{"formula": "hafnium oxide (HfO₂)", "sg": "Pca2₁, No. 29", "case": "complex of Zr at the Hf position and Zr at the Hf position, charge -1, spin 1/2, about C1 symmetry, nucleus: O with 2 Hf at 2.11 to 2.12 Å and 2 Zr at 2.20 to 2.26 Å, 2.2 Å from the atom with the most spin", "xc": "r2SCAN on HSE06 geometries", "remark": "the electron may be partly the host's own", "¹⁷O quadrupolar coupling constant CQ [MHz]": 1.23, "integrated spin magnetization in the atom's Voronoi volume [electrons]": 0.075}